tetragonal zirconium oxide(100) slab, 9.0 Å thick by HSE06@PBE -> E_vac − E_CBM 1.4 eV [measured: ZrO2 (phase not stated): electron affinity 2.07 eV]